gas-phase ion-pair formation e⁻ + BH2(OMe) → BH2⁺ + OCH3⁻ + e⁻ | PBE0-D3(BJ)//ωB97X-D3(BJ) (remark: not checked against measurements) | thermodynamic threshold energy at 0 K 12.85 eV
fragmentation of gaseous Zr(SiH3)4 into Zr(SiH3)3 and SiH3⁻ upon electron capture | ωB97M-V//ωB97X-D3(BJ) (remark: not checked against measurements) | thermodynamic threshold energy at 0 K 0.84 eV
hydrogenated amorphous silicon carbonitride (SiCN:H) with 39% H (modelled as Si36N22C28H54), reaction Si-C + H2 → Si-H + H-C of one molecule with one Si-C bond, at one 1.95 Å bond picked for a low transition state, with the attacked Si bonded to 2 N and 2 C, and the leaving C to 1 H and 3 Si at angles of 85°, 108° and 122° to the bond | r²SCAN on r²SCAN+rVV10 geometries (remark: not checked against measurements; the glass is a bond-switching model) | pre-reaction complex (PRC) formation energy from the free gas molecule and the empty glass host -0.05 eV
InGaZnO4 (IGZO) (P2/m), pair made of Al on the Ga site and interstitial O (Al_Ga–O_i), Ga and Zn ordered in rows, charge +2, C1 symmetry, local vibrational mode: the 3rd highest of 5, an asymmetric O-O-O stretch | PBEsol at r²SCAN's lattice (remark: its lab check passed, but had no case like this) | harmonic vibrational frequency 719 cm-1
rutile TiO2 with 2 Dy for Ti and 1 O vacancy in 12 formula units, lowest arrangement found, stress-free, space group P1, the ideal rutile cell's axes a ≤ b | DFT-PBEsol (remark: the same calculation in r2SCAN+rVV10 missed its lab check; the rutile cell is partly reconstructed; the rutile cell can't hold a distortion that may lower it; the cell is polar, so this may be a frozen ferroelectric's response; undoped rutile TiO2 comes out much too soft) | soft-mode frequency along the a axis 72 cm-1 | ω_soft (E ∥ b) 40 cm-1 | soft-mode frequency along the c axis 91 cm-1 | soft-mode dielectric strength normalised to the sum over all polar phonons (E ∥ a) 0.11 | relative contribution of the soft mode to the lattice dielectric constant along b 0.14 | soft-mode fraction of the ionic dielectric constant along c 0.12
[Bi(C6H5O7)(H2O)4](aq), distorted capped trigonal prismatic, singlet, ligand bound by 1 alcohol O and 2 carboxyl O, protonated at carboxyl O; ligand, in any protonation state: citrate | B3LYP-D4/C-PCM with no outer waters | bond length from Bi to the ligand's alcohol O 2.181 Å | Bi–O_carboxyl bond distance 2.321 Å | shortest Bi–OH2 bond length 2.614 Å | longest Bi–OH2 bond length 2.695 Å
gas-phase dissociation Ta(NtBu)(NEt2)2⁻ → Ta(NEt2)2⁻ + NtBu | ωB97M-V//ωB97X-D3(BJ) (remark: not checked against measurements; a ground state's spin is unsure) | dissociation energy at 0 K 6.27 eV
amorphous HfO2 with 6.7 OH per nm², HfCl4 adsorbed, 1.19 nm² cell | transition-state theory on ωB97M-V//r²SCAN+rVV10 (remark: not checked against measurements; one patch of a glass that a learned potential made) | molecular desorption activation energy from the local Arrhenius slope at 250 °C 2.89 eV | decadic logarithm of the molecular desorption rate constant in s⁻¹ at 150 °C -16.9 | decadic logarithm of the molecular desorption rate constant in s⁻¹ at 250 °C -10.3 | decadic logarithm of the molecular desorption rate constant in s⁻¹ at 350 °C -5.9 | decadic logarithm of the molecular desorption rate constant in s⁻¹ at 450 °C -2.7